First-principles data

Compound  Space group  Method  Shear modulus [GPa]  Young's modulus [GPa]  Poisson ratio  Density [g/cm³]  Hydrostatic bulk modulus [GPa]  Universal anisotropy index
Au4NiMg2  I4/mmm  DFT-r2SCAN  39.7  107  0.34  12.3  113  0.66